1. (110) surface of silicon with every outermost atom terminated by a single hydrogen atom, etch step (*Si)Si(OH)3 + HF(g) → *SiH + SiF(OH)3(g) (HF breaking the last Si-Si back bond; once the site has reacted with 2 H2O), simulation cell of 1.25 nm²: rev-vdW-DF2//r²SCAN+rVV10 (remark: r2SCAN+rVV10 missed its lab check on barriers; may include the relief of strain in an etched pit) transition-state energy relative to the adsorbed products 4.09 eV
2. Rh(acac)3 adsorbed on Rh(211) precovered with 11.2 B per nm², 1.78 nm² cell, acac: acetylacetonate: RPBE//rev-vdW-DF2 (remark: the same calculation in rev-vdW-DF2 missed its lab check on clean surfaces; the surface itself rearranges; the clean surface was searched harder than the layer) change in adsorption energy relative to the clean surface (positive = weaker binding) 0.67 eV
3. Pmc21 MgZnO₂ doped with 2.6×10^21 cm^-3 Al on Mg sites (12.5% substitution), periodically doped ordered alloy, neutral impurities, r2SCAN cell parameters from before doping, excluding SOC: HSE06 on r²SCAN geometries (remark: not checked against measurements) dopant-induced VB edge shift (host-core reference) -0.115 eV, spectral weight retained by the valence band edge 93 %, aluminum character of the valence band edge 0.3 %, conduction-band shift ΔE_c relative to the undoped crystal, aligned at the host cores -0.431 eV, retained spectral weight at the conduction band minimum (CBM) 98 %, atom-projected weight of Al at the conduction band edge E_C 2.3 %
4. pristine Co(0001), F atom (bonded to Hf, and to Co of the surface; one of 2 alike) of intact adsorbed HfF4, θ = 1.19 nm⁻²: r²SCAN ΔSCF on r²SCAN+rVV10 geometries (remark: not checked against measurements) F 1s binding energy shift relative to F bonded to Hf in gas-phase HfF₄ (work function of the adsorbate-free surface added) -3.50 eV, F 1s BE shift, initial-state part (adsorbate-free surface WF added, reference: F bonded to Hf in gas-phase HfF₄) -0.45 eV, electronic relaxation part of the work-function-corrected fluorine 1s XPS shift vs. F attached to Hf in HfF₄ vapour (Φ of the adsorbate-free surface added) -3.05 eV
5. α-cristobalite SiO₂(101) surface with a single-silanol density of 4.9 nm⁻², reaction O-Ta(NMe2)4* + OH → O-Ta(NMe2)3(OH)* + NMe2 (ligand's substitution by a radical; following O-H* + Ta(NMe2)5 → O-Ta(NMe2)4* + HNMe2; the grafted Ta is bonded to one O of the surface), A = 1.63 nm² per surface cell: RPBE//r²SCAN+rVV10 (remark: not checked against measurements; a lower path may exist; an electron probably moves on adsorption; the saddle may be that of another motion; the surface has already gained unpaired spins) activation barrier from the adsorbed state 0.63 eV, overall activation energy, largest rise from any state to a later one, with desorption included 0.63 eV
6. amorphous InZnO_x (In/Zn = 5/1), O atom (bonded to 3 In; 3.42 Å from the defect) at an O vacancy (charge +2; the missing O was bonded to 4 In; nearest metals In at 2.3 Å, In at 2.7 Å, In at 2.7 Å, In at 2.9 Å and In at 3.5 Å): LAK on r²SCAN geometries (remark: such values missed their lab check; a learned potential made the glass; includes a lasting rearrangement of the glass) ¹⁷O quadrupolar coupling constant C_Q 4.67 MHz
7. the product complex of the gas-phase protolysis RuOF4 + (CH3)2NNH2 → RuO(CH3N(CH3)NH)F3 + HF, singlet: PW6B95-D3(BJ)//ωB97X-D3(BJ) (remark: not checked against measurements) enthalpy change from the free reactants at 298 K -149.8 kJ/mol
8. clean TiO₂-terminated (001) surface of tetragonal SrTiO₃, etch step *Ti + *OH + HBr(g) → *Ti-Br + H2O(g) (HBr turning OH into H2O, with its Br going to Ti; once the site has reacted with 1 HBr), surface area of 1.21 nm² per cell: HSE06-D3(BJ)//r²SCAN+rVV10 (remark: not checked against measurements; a barrierless path may exist; a higher saddle may lie on the way; the reference surface relaxed to a lower form) overall energy barrier, desorption included (largest energy rise from any state to any later state) 0.78 eV
9. C-type Sc₂O₃, Zr dopant on a Sc site paired with an Al dopant on a Sc site, energetically preferred configuration in each charge state: HSE06 (remark: not checked against measurements) acceptor level (0/1-) above E_v 5.15 eV, ∂(ε(0/-1) − E_VBM)/∂P 18 meV/GPa, pressure coefficient of the depth of the (0/-1) charge transition level below the conduction band edge -10 meV/GPa
10. the aqueous cleavage of the Si-Ge bond of Si(GeH3)(OH)F-GeH3 (a cluster model of SiGe) by F⁻, 3 further explicit waters, etchant at 1 mol/L, associative path: ωB97M-V/C-PCM//B3LYP-D4 (remark: this method missed its lab check; the change with temperature is unreliable; ωB97M-V's barriers for Ge and SiGe are far above those from measured etch rates) log10 of the Eyring rate constant per bond (s⁻¹) at 80 °C and 1 M etchant 8.7
11. interstitial Cl in amorphous Ga-Zn oxide (Ga:Zn = 2:1), mean over sites: HISS (remark: a learned potential made the glass; not checked against measurements; a lower hop is often missed; one hop doesn't show how mobile it is) minimum hopping barrier E_b of Cl in charge state -1 1.39 eV
12. crystalline GaAlAs₂ (P-4m2) with 3.4×10²⁰ cm⁻³ of Zn impurities at 3.12% Al-site occupancy, periodically doped ordered alloy, neutral impurities, r2SCAN cell parameters from before doping, excluding SOC: LAK on r²SCAN geometries (remark: the same calculation in HSE06 missed its lab check) c-axis optical mass m*_opt (undoped host, rigid bands, same hole concentration) 0.482 mₑ, m*_opt ⊥ c (rigid-band model of the undoped host at the same hole density) 0.484 mₑ